At the r2SCAN level, InGaZnO4 (R3m) with Pb on 6.25% of the Zn sites (7.7×10²⁰ cm⁻³) (crystal with Ga and Zn in separate layers, periodic array of neutral dopants, at the undoped r2SCAN lattice, site symmetry m) (remark: not checked against measurements) shows a c-axis strain εc for an unconstrained cell of 0.818 %, an eigenstrain perpendicular to the c axis of 0.169 %, a Δa/a per unit doping concentration of 5.02 Å³ and a theoretical ΔEg from dopant-induced strain only of -0.056 eV.